First-principles data

Task: estimate the HSE06 hybrid DFT result for the (101̄) facet of strontium dicarbide-II (C-terminated, with Sr beneath, from the bulk band edges).
Answer: electron affinity χ 2.41 eV

Task: estimate the HSE06 hybrid DFT result for the (10-10) surface of BaGa4O7 [P63/m] (ending in BaGa2O4 over Ga4O6, from the bulk band edges).
Answer: ionization potential (IP) 7.34 eV

Task: estimate the r2SCAN with HSE06 band edges result for Al on Zn's site in Zn2SiO4 [I-42d] (in the growth that favours it most).
Answer: formation energy E_f of the defect with charge +1 for a Fermi level at the top of the valence band -2.82 eV and formation energy E_f of the defect with charge 0 for a Fermi level at the top of the valence band 1.86 eV

Task: estimate the r2SCAN meta-GGA result for tetragonal Cu1 Ga3 P2 Se2 [P4̄m2].
Answer: volume per atom 21.0 A^3/atom

Q: What does r2SCAN meta-GGA give for the (101̄0) facet of hexagonal Al1 C2 Ga1 Mn4 [P6̄m2] (terminated by Ga (out of Mn₂Ga), with 2 Mn (out of Mn₂Al) and 2 C beneath and, on the other side, terminated by Al (out of Mn₂Al), with 2 Mn (out of Mn₂Ga) and 2 C beneath)?
A: The γ_avg is 1.58 J m-2 and the mean tensile surface stress averaged over in-plane directions is 1.3 N/m.

Task: estimate the r2SCAN meta-GGA result for the (011̄2) facet of rhombohedral Cu1 Ge1 P1 S1 [R3m] (PS-terminated, with CuGe beneath).
Answer: work function 6.17 eV

Q: What does r2SCAN meta-GGA give for the (213̄0) facet of stillwellite-type BaBAsO₅ (terminated by O (out of BaAsO), with O, BaAs (out of Ba₂BAs₂O), O, O (out of BO₂), O (out of BaAsO), O, BaBAs (out of Ba₂BAs₂O), BO (out of BO₂), 2 O, O, O, O, O, BO (out of BO₂) and BaAsO beneath and, on the other side, terminated by O (out of BO₂), with O (out of BO₂), BaAsO (out of Ba₂BAs₂O), O, O, BaAs (out of BaAsO), BO (out of BO₂), O, O, O, 2 O, BO₂, BaBAsO (out of Ba₂BAs₂O), O, O, BaAs (out of BaAsO) and BO₂ beneath)?
A: The γ_avg is 0.61 J m-2, the occupied surface-state energy referenced to the valence band top is 0.34 eV and the mean tensile surface stress averaged over in-plane directions is 0.9 N/m.

Task: estimate the r2SCAN meta-GGA result for the (001) surface of Ca2(C2O4)Cl2·2H2O [C2/m] (ending in 2 H over 2 O and, on the other side, ending in Cl over Ca).
Answer: γ_avg 0.34 J m-2 and mean tensile surface stress averaged over in-plane directions 0.0 N/m

Task: estimate the r2SCAN with HSE06 band edges result for a Cd vacancy in orthorhombic As4 Cd2 Si1 [Pnma] (growth conditions most conducive to defect formation) (remark: further charges may be stable).
Answer: E_form (EF at midgap) 0.42 eV

Task: estimate the r2SCAN+rVV10 with HSE06 band edges result for a vanadium substitutional on Zr in GdFeO3-type barium zirconium trisulfide.
Answer: 0–0 transition energy for electron capture starting from charge state +1 0.95 eV, lattice relaxation energy for electron capture by the +1 charge state 0.57 eV, average phonon energy for electron capture in charge state +1 32 meV, S (Huang–Rhys, lower bound) for e⁻ capture at q = +1 17.9 and classical NMP barrier (e⁻ capture, initial charge state +1) 0.06 eV

Task: estimate the r2SCAN+rVV10 result for monoclinic bismuth diselenide [C2/m].
Answer: E_exf 17.7 meV/Å^2, exfoliation energy E_exf 96 meV per atom and monolayer IP 5.62 eV

Task: estimate the r2SCAN meta-GGA result for a La substitutional on Zr adjacent to a W substitutional on Hf in monoclinic hafnium zirconate [Pc] (alloy in an ordered configuration) (remark: La_Zr–W_Hf(-7) may not be converged; some electrons of La_Zr–W_Hf(-7) may be the host's own; the host may rearrange around La_Zr–W_Hf(-7)).
Answer: metastable transition level (−6/−7) above Ev 4.73 eV